First-principles data

(010)-oriented Cd1 Mg1 S1 Se1 surface (space group #6), 10.4 Å film | HSE06 | mean nearest-neighbor separation: 2.470 Å | distance between the top and bottom atomic planes of the slab: 8.696 Å | shortest interatomic distance: 2.368 Å
(101̄0)-oriented B6 Hf1 V2 surface (space group #191), 18.2 Å film | r2SCAN | mean nearest-neighbor separation: 1.927 Å | distance between the top and bottom atomic planes of the slab: 16.79 Å | shortest interatomic distance: 1.695 Å
TiTaNb2N4 (space group P4mm), (110) surface, 4.3 Å film | r2SCAN | mean nearest-neighbor separation: 2.128 Å | distance between the top and bottom atomic planes of the slab: 2.605 Å | shortest interatomic distance: 2.034 Å
B2 Ba2 Cd1 O6, slab model of the (100) surface, about 8 Å thick, with Sr for the outermost Ba | PBEsol | mean nearest-neighbor separation: 1.696 Å | thickness t measured between outermost atomic centres: 7.962 Å | minimum distance d_min from a substitution site to any atom in the rest of the slab: 2.537 Å
Nb1 S8 Zr3 (space group #166), freestanding sheet, 1 layer | r2SCAN+rVV10 | mean nearest-neighbor separation: 2.518 Å | thickness t measured between outermost atomic centres: 2.962 Å | lattice parameter a: 7.198 Å
(110)-oriented Hf1 S3 Se1 Sn1 surface (space group #44), 10.4 Å film | HSE06 | mean nearest-neighbor separation: 2.471 Å | distance between the top and bottom atomic planes of the slab: 8.859 Å | shortest interatomic distance: 2.401 Å
(010)-oriented double perovskite MgLa₂PtO₆ surface, 11.3 Å film | HSE06 | mean nearest-neighbor separation: 2.063 Å | distance between the top and bottom atomic planes of the slab: 10.42 Å | shortest interatomic distance: 1.917 Å
LaVO3, (100) film, about 8 Å thick, with S for the outermost O | PBEsol | mean nearest-neighbor separation: 2.094 Å | thickness t measured between outermost atomic centres: 8.761 Å | minimum distance d_min from a substitution site to any atom in the rest of the slab: 2.301 Å
(100)-oriented Cu5 Ge1 surface (space group #12), 11.4 Å film | r2SCAN | mean nearest-neighbor separation: 2.464 Å | distance between the top and bottom atomic planes of the slab: 9.887 Å | shortest interatomic distance: 2.432 Å
(101̄0)-oriented Au5 Y3 surface (space group #189), 12.6 Å film | r2SCAN | mean nearest-neighbor separation: 2.888 Å | distance between the top and bottom atomic planes of the slab: 11.02 Å | shortest interatomic distance: 2.786 Å
(110)-oriented Pt1 Rh8 surface (space group #139), 11.4 Å film | r2SCAN | mean nearest-neighbor separation: 2.646 Å | distance between the top and bottom atomic planes of the slab: 9.411 Å | shortest interatomic distance: 2.619 Å
Sr1 Zn1, slab model of the (001) surface, about 12 Å thick, with Hg for the outermost Zn | PBEsol | mean nearest-neighbor separation: 2.944 Å | thickness t measured between outermost atomic centres: 10.94 Å | minimum distance d_min from a substitution site to any atom in the rest of the slab: 2.683 Å
(001)-oriented Ba5 Sb4 surface (space group #64), 9.0 Å film | HSE06 | mean nearest-neighbor separation: 3.294 Å | distance between the top and bottom atomic planes of the slab: 7.099 Å | shortest interatomic distance: 2.865 Å
Br2 Pt1 Se2 (space group #12), freestanding sheet, 2 layers | HSE06+D3 | mean nearest-neighbor separation: 2.428 Å | thickness t measured between outermost atomic centres: 11.90 Å | average layer-to-layer distance: 7.238 Å
(110)-oriented Mn1 V4 W3 surface (space group #123), 10.6 Å film | r2SCAN | mean nearest-neighbor separation: 2.530 Å | distance between the top and bottom atomic planes of the slab: 8.656 Å | shortest interatomic distance: 2.319 Å
scandium(III) bromide (space group #148), freestanding sheet, 3 layers | r2SCAN+D3(BJ) | mean nearest-neighbor separation: 2.647 Å | thickness t measured between outermost atomic centres: 15.59 Å | average layer-to-layer distance: 6.268 Å
Ta5Ru3 (space group P4/mmm), (110) surface, 9.0 Å film | r2SCAN | mean nearest-neighbor separation: 2.643 Å | distance between the top and bottom atomic planes of the slab: 6.890 Å | shortest interatomic distance: 2.544 Å
(112̄0)-oriented Al1 In2 N3 surface (space group #164), 4.7 Å film | r2SCAN | mean nearest-neighbor separation: 2.135 Å | distance between the top and bottom atomic planes of the slab: 3.356 Å | shortest interatomic distance: 1.967 Å
YbHg2, (11-20) film, about 10 Å thick, with Mg for the outermost Hg | PBEsol | mean nearest-neighbor separation: 2.943 Å | thickness t measured between outermost atomic centres: 7.685 Å | minimum distance d_min from a substitution site to any atom in the rest of the slab: 2.841 Å
(110)-oriented Br2 Cl1 In2 K1 surface (space group #139), 12.9 Å film | PBEsol | mean nearest-neighbor separation: 3.004 Å | distance between the top and bottom atomic planes of the slab: 9.956 Å | shortest interatomic distance: 2.954 Å
WHg2TlF6 (space group Immm), (001) surface, 9.7 Å film | r2SCAN | mean nearest-neighbor separation: 2.254 Å | distance between the top and bottom atomic planes of the slab: 8.583 Å | shortest interatomic distance: 1.854 Å
(100)-oriented Co2 Ni8 Pt1 surface (space group #12), 12.3 Å film | PBEsol | mean nearest-neighbor separation: 2.396 Å | distance between the top and bottom atomic planes of the slab: 11.40 Å | shortest interatomic distance: 2.314 Å
TiTe2 (space group R-3m), sheet, 2 layers | r2SCAN+D3(BJ) | mean nearest-neighbor separation: 2.765 Å | thickness t measured between outermost atomic centres: 10.32 Å | average layer-to-layer distance: 6.887 Å
(010)-oriented ordered Cd₀.₈Zn₀.₂Te surface (space group #8), 4.5 Å film | HSE06 | mean nearest-neighbor separation: 2.694 Å | distance between the top and bottom atomic planes of the slab: 2.978 Å | shortest interatomic distance: 2.577 Å